Computed values

HSE06 ΔSCF predicts that an O atom (bonded to 3 Al at 1.77 to 1.85 Å; 2.7 Å from the defect's centre; 2.4 Å into the amorphous Al2O3 from the interface) at an O vacancy (charge -1; spin moment 1 μB; at the interface) in a stack of orthorhombic Hf0.5Zr0.5O2(100) on amorphous Al2O3 (remark: atoms' shifts narrowly missed their lab check; one small model of the interface; the alloy is an ordered stand-in; the mean of any spin-split line; includes this model's interface dipole) has a ΔE$_B$(O 1s) relative to the mean defect-free o-Hf$_{0.5}$Zr$_{0.5}$O$_2$ line of 0.15 eV.
LAK ΔSCF on r2SCAN geometries gives an O atom (neighbours In at 2.12 Å (which has 5 O), In at 2.13 Å (5 O), In at 2.42 Å (5 O), In at 2.49 Å (6 O); 2.44 Å from the defect) at an O vacancy (charge +2; the missing O was bonded to 4 In; nearest metals In at 2.4 Å, In at 2.4 Å, In at 2.7 Å, In at 2.9 Å and Zn at 3.6 Å) in amorphous ternary oxide containing indium and zinc in a mole ratio of 2 to 1 (remark: not checked against measurements; a learned potential made the glass; without the cell's charged background, about 0.2 eV higher per unit of positive charge) an O 1s core-level binding energy shift relative to the O average in the defect-free film of 0.09 eV.
r2SCAN ΔSCF on r2SCAN+rVV10 geometries gives an O atom (in C5H7O2; bonded to C; accepting 3 H bonds from O) of reacted acetylacetone (enol) (split into C5H7O2 (on Hf) and H (on O)) on HfO$_2$($\bar{1}$11) (monoclinic, hydroxylated, 2.3 terminal OH + 2.3 bridging OH + 2.3 H$_2$O per nm²) (adsorbed at a surface density of 0.76 × 10¹⁴ per cm²) (remark: not checked against measurements; other products may be lower) an O 1s XPS chemical shift from O bound to C in gas-phase acetylacetone (Hacac) of -1.00 eV, an initial-state part of the O 1s shift (relative to O bonded to C in gaseous Hacac) of 0.27 eV and a ΔE$_{FS}$, final-state contribution to the O 1s BE shift relative to O bonded to C in gaseous acacH of -1.27 eV.
LAK ΔSCF on r2SCAN geometries gives an O atom (neighbours Zn at 1.92 Å (which has 5 O), Zn at 1.94 Å (4 O), Ga at 1.95 Å (4 O), Zn at 2.02 Å (4 O); 3.64 Å from the defect) at interstitial H (charge -1; as H on metal; nearest metals Zn at 1.6 Å, Ga at 1.7 Å, Ga at 3.1 Å, Zn at 3.2 Å and Zn at 3.4 Å) in amorphous Ga-Zn oxide (Ga:Zn = 1:5) (remark: not checked against measurements; a learned potential made the glass; usually not the lowest form at this charge; without the cell's charged background, about 0.2 eV higher per unit of positive charge) an O 1s core-level binding energy shift relative to the O average in the defect-free film of -0.06 eV.
r2SCAN ΔSCF gives an O atom (of a hydroxyl; neighbours Ga at 1.95 Å (which has 4 O), Zn at 2.05 Å (4 O), Zn at 2.11 Å (4 O); H at 1.021 Å; 1.02 Å from the defect) at an O vacancy holding two H (charge +2; as one H on metal and a hydroxyl; the missing O was bonded to 2 In and 2 Zn; nearest metals In at 2.1 Å, In at 2.1 Å, Zn at 2.2 Å, Zn at 2.5 Å and Ga at 3.4 Å) in amorphous InGaZnO$_4$ cooled from the melt at 3 K/ps (remark: a learned potential made the glass; without the cell's charged background, about 0.2 eV higher per unit of positive charge) an O 1s core-level binding energy shift relative to the O average in the defect-free film of 1.40 eV.
HSE06 ΔSCF gives an O atom (bonded to 2 Si at 1.61 to 1.64 Å with an angle of 141°; 4.1 Å from the defect's centre; 0.8 Å into the amorphous SiO2 from the Si0.75Ge0.25/SiO2 interface at the channel's lower face) at a Si dangling bond (backed by two Ge and one Si) with added Cl (charge 0; 0.1 Å into the Si0.75Ge0.25 from the Si0.75Ge0.25/SiO2 interface at the channel's lower face) in a stack of HfO$_2$/SiO$_2$ dielectric stack on the (001) surface of Si$_{0.75}$Ge$_{0.25}$ constrained in plane to the Si lattice constant (remark: atoms' shifts narrowly missed their lab check; one small model of the interface; the alloy is an ordered stand-in) a ΔE$_B$(O 1s) relative to the same atom in the defect-free system of 0.10 eV.
r2SCAN ΔSCF on r2SCAN+rVV10 geometries predicts that an O atom (bonded to H and C, and to 2 Ta of the surface) of intact adsorbed iPrOH on Ta(110) (clean surface) (adsorbed at a surface density of 0.81 × 10¹⁴ per cm²) (remark: not checked against measurements; at best metastable, as a reacted form is lower) has a core-level O 1s binding-energy shift (relative to O bonded to H and C in gaseous iPrOH, after adding the adsorbate-free surface's work function) of 0.04 eV, an initial-state part of the O 1s shift (relative to O bonded to H and C in gaseous iPrOH, after adding the adsorbate-free surface's work function) of 3.68 eV and a final-state (screening) part of the O 1s shift (relative to O bonded to H and C in gaseous iPrOH, after adding the adsorbate-free surface's work function) of -3.64 eV.
r2SCAN ΔSCF on HSE06 geometries predicts that an O atom (bonded to 1 P at 1.70 Å and 2 Al at 1.93 to 1.94 Å; bonded to the added P; 0.9 Å into the amorphous Al2O3 from the interface) at P on In's site (charge 0; 0.4 Å into the InP from the interface) in a stack of Al$_2$O$_3$ film on the In-terminated InP(001) substrate (remark: atoms' shifts narrowly missed their lab check; one small model of the interface; this charge may be bound only by the small cell) has an O 1s XPS peak shift toward higher binding energy from the average position inside the amorphous Al$_2$O$_3$ before the defect is introduced of 0.60 eV.
HSE06 ΔSCF on r2SCAN geometries gives an O atom (neighbours Ga at 1.83 Å (which has 4 O), In at 2.09 Å (5 O), In at 2.18 Å (6 O); 2.47 Å from the defect) at an O vacancy with one H 2.6 Å away (charge -1; as H on metal; the missing O was bonded to 3 In; the metals nearest to the vacant site are In at 1.7 Å, In at 1.8 Å, In at 2.3 Å, In at 3.1 Å and Ga at 3.4 Å) in amorphous oxide with a metal composition of In:Ga:Zn = 2:1:1 (remark: not checked against measurements; a learned potential made the glass; it may ionize in a larger cell; metals trap two of the electrons, and in HSE06 such forms are almost never as stable as charge +1; without the cell's charged background, about 0.2 eV higher per unit of positive charge) an O 1s core-level binding energy shift relative to the O average in the defect-free film of -0.48 eV.
LAK ΔSCF on r2SCAN geometries predicts that an O atom (neighbours Zn at 2.01 Å (which has 4 O), In at 2.09 Å (4 O), In at 2.24 Å (5 O), In at 2.30 Å (6 O); 2.6 Å from the defect) at an O vacancy holding one H (charge +1; as H on metal; the missing O was bonded to 3 In and 1 Zn; nearest metals Zn at 2.0 Å, In at 2.3 Å, In at 2.4 Å, In at 2.8 Å and In at 2.8 Å) in amorphous In-Ga-Zn oxide (In:Ga:Zn = 5:1:6) (remark: not checked against measurements; a learned potential made the glass; without the cell's charged background, about 0.2 eV higher per unit of positive charge) has an O 1s core-level binding energy shift relative to the O average in the defect-free film of 0.56 eV.
PBEsol ΔSCF on HSE06 geometries predicts that an O atom (bonded to 1 H at 0.97 Å and 2 Si at 1.74 to 1.75 Å; bonded to the added H; 3.3 Å into the amorphous SiO2 from the interface) at interstitial H (charge +1; 3.1 Å into the amorphous SiO2 from the interface) in a stack of nitrided SiO$_2$/4H-SiC(11$\bar{2}$0) (remark: atoms' shifts narrowly missed their lab check; one small model of the interface) has an O 1s XPS peak shift toward higher binding energy from the average position inside the amorphous SiO$_2$ before the defect is introduced of 3.82 eV, an initial-state term of the O 1s XPS chemical shift, measured from the mean peak position within the amorphous SiO$_2$ layer of the model without the defect of 3.62 eV and a final-state shift ΔE$_{FS}$(O 1s) vs. the mean line inside a-SiO$_2$ without the defect of 0.20 eV.
LAK ΔSCF on r2SCAN geometries predicts that an O atom (neighbours Ga at 1.87 Å (which has 5 O), Zn at 1.93 Å (4 O), Zn at 2.00 Å (3 O); 3.2 Å from the defect) at an O vacancy (charge 0; the missing O was bonded to 1 Ga and 3 Zn; nearest metals Zn at 1.6 Å, Zn at 1.6 Å, Zn at 1.9 Å, Ga at 2.2 Å and Ga at 3.2 Å) in amorphous ternary oxide containing gallium and zinc in a mole ratio of 1 to 1 (remark: not checked against measurements; a learned potential made the glass) has an O 1s core-level binding energy shift relative to the O average in the defect-free film of -0.57 eV.